Computed values

amorphous InGaZnO4, O atom (bonded to 1 In, 1 Ga and 2 Zn at 1.86 to 2.19 Å), defect-free, quenched sample 2
functional: r²SCAN with semicore states
remark: such values missed their lab check; a learned potential made the glass
¹⁷O quadrupolar coupling constant C_Q: 4.81 MHz